DFT results

crystal & symmetry & case & theory & result \\
\hline
CaCN2 & R-3m & - & r2SCAN+U ΔSCF & Stokes shift of Eu²⁺ 0.56 eV \\
In2AlTeI3 & P21 & - & HSE06 & calculated band gap 1.77 eV \\
CdS$_4$SiSr & #40 & - & r²SCAN & volume 24.2 Å³/atom \\
TcCoAl$_4$ intermetallic & #123 & - & r²SCAN & largest atomic moment 0.95 μB; magnetisation 0.14 T; size of the spin polarisation at Fermi level 3 %; lead of parallel spins over the best other order 4 meV per magnetic atom \\
ZnS2O6F2 & R-3 & - & r²SCAN & formation energy -1.65 eV/atom \\
YNi$_4$Cu intermetallic & #191 & (0001) slab & RPBE & adsorption energy of whole N2 in RPBE -0.31 eV \\
Pd3Y (L12) at Y richness 0.36 & - & - & GGA-PBE & spread of the work function 317 meV; mean surface stress 0.865 N/m \\
C_B(1,0) C_B(1,1) C_N(0,0) C_N(1,-1) O_N(-1,-1) Be_B(-1,-1) defect complex in hBN under (−1, −1)% strain & - & - & ΔSCF with r2SCAN & triplet above the ground state 2.72 eV \\
cesium tungsten arsenide (CsW$_2$As$_2$) & #139 & (0 0 1) slab & r²SCAN & work function 1.15 eV \\
RbPt$_2$ intermetallic & #227 & - & GGA-PBE & formation energy -0.03 eV/atom \\
BMgO$_3$Rb & #198 & - & r²SCAN & formation energy -2.62 eV/atom \\
barium gold iodide (Ba$_2$AuI$_2$) & #164 & - & vdW-DF-cx & volume 44.1 Å³/atom \\